First-principles data

Q: What does SOGGA11 give for Ni3Sn-type Ti$_{3}$In (biaxial ε$_{∥}$ = -1%, (0001) plane)?
A: The density of states within about 0.2 eV of the Fermi level is 1.059 states/eV per atom, the energy relative to the unstrained cell is 3.173 meV/atom and the mean in-plane stress, positive in tension is -2.057 GPa.

Task: estimate the DFT-PBEsol result for Ni$_{2}$AgCu$_{5}$ [C2/m] (biaxial ε$_{∥}$ = -2%, (010) plane) (remark: doubtful: the average over energy may be far from the value at the Fermi level itself, and can even change the other way).
Answer: density of states within about 0.2 eV of the Fermi level 0.546 states/eV per atom

Task: estimate the PBEsol+DMFT result for WCo4 [I4/m].
Answer: largest lasting moment of a d shell in the paramagnet 0.380 μB, largest instantaneous moment of a d shell 1.496 μB and mass enhancement of the quasiparticles 1.634

Q: What does DFT (r2SCAN) give for Sr$_{2}$SnO$_{4}$ [P4$_{2}$/ncm] (+1% uniaxial strain parallel to [001])?
A: The median energy of the optical transitions is 9.375 eV, the energy relative to the unstrained cell is 0.709 meV/atom and the uniaxial stress, positive in tension is 1.618 GPa.

Task: estimate the MS1 result for chalcopyrite CdGeAs2 [I-42d] (+1.5% biaxial strain in the (110) plane).
Answer: volume 26.1 Å³ per atom

Q: What does DFT (r2SCAN) give for ScNi$_{2}$ [Fd-3m]?
A: The bulk modulus is 156 GPa.

Task: estimate the PET-OMat-S (machine-learned potential) result for V$_{3}$Re$_{4}$Si [Pmmm].
Answer: formation energy -0.33 eV per atom

Q: What does rVV10 give for C23H11F5O2S2 [P-1] (at 1.5 GPa)?
A: The calculated smallest direct gap is 1.482 eV.

Q: What does r2SCAN+rVV10 give for MnFe$_{8}$Pt$_{2}$Pd [Amm2] (remark: not the ground state; doubtful: the cells may differ in a second way, such as a distortion that only some of them made, so their differences needn't come from the stated change)?
A: The density of states within about 0.4 eV of the Fermi level is 0.725 states/eV per atom.

Q: What does MACE-MPA-0 (machine-learned potential) give for Rb$_{4}$Al$_{5}$In [Imm2] (biaxial ε$_{∥}$ = +2%, (001) plane)?
A: The volume is 34.4 Å³ per atom.

Task: estimate the LDA (VWN) result for LiNbPtZn [F-43m].
Answer: mean electron effective mass 0.20 electron masses

Task: estimate the PET-MAD-S 1.6 (machine-learned potential) result for Ca4Mg4Si3Ge [I4mm] (+1.5% biaxial strain in the (001) plane).
Answer: energy relative to the unstrained cell 3.139 meV/atom and mean in-plane stress, positive in tension 1.383 GPa

Q: What does DFT (r2SCAN) give for HfGaIr2 [Fm-3m]?
A: The volume is 15.7 Å³ per atom.

Task: estimate the PBEsol+D3 result for BaSrCa$_{2}$Se$_{8}$ [P422] (keeping the BaSrCa$_{2}$Te$_{8}$ lattice).
Answer: hole mass (harmonic mean over directions) 0.535 m_e

Q: What does hybrid DFT (HSE06) give for MgPb$_{3}$SnTe$_{5}$ [R3m] (R3m-ordered, unlike-pair fraction 21%) (remark: doubtful: it includes the strain energy of another functional's geometry)?
A: The energy relative to the R3m order with 29% unlike pairs is -1.651 meV/atom.

Task: estimate the SG4 result for AlGaSSe$_{2}$ [Pmm2].
Answer: calculated band gap 2.12 eV

Task: estimate the DFT (r2SCAN) result for Co3Ni3GeSi5 [Pmm2].
Answer: net magnetic moment 0.14 μB per atom

Q: What does evGW0@r2SCAN give for SrTi$_{3}$O$_{7}$ [P2$_{1}$/m] (+1% uniaxial strain parallel to [100])?
A: The calculated smallest direct gap is 5.199 eV.

Task: estimate the PET-OMat-S (machine-learned potential) result for Ga$_{6}$AlN$_{2}$As$_{5}$ [Cm] (remark: without LO-TO splitting).
Answer: highest zone-center phonon frequency 631 cm⁻¹

Task: estimate the DFT-PBEsol result for Al$_{2}$Se$_{3}$ [I4$_{1}$md].
Answer: elastic Debye temperature 226.6 K

Q: What does DFT-PBEsol give for MnBSn [P2$_{1}$/m]?
A: The formation energy is 0.20 eV per atom.

Task: estimate the DFT-PBEsol result for BaMn2PSb [I4mm] (spins ferromagnetic).
Answer: formation energy -0.54 eV per atom

Task: estimate the vdW-DF3-opt2 result for Zr$_{3}$Ir$_{2}$Cu [Cmmm].
Answer: density of states within about 0.2 eV of the Fermi level 0.675 states/eV per atom

Q: What does DFT (r2SCAN) give for MgZrS$_{2}$ [P6$_{3}$/mmc] (keeping the MgZrSe$_{2}$ lattice)?
A: The bulk modulus is 57 GPa.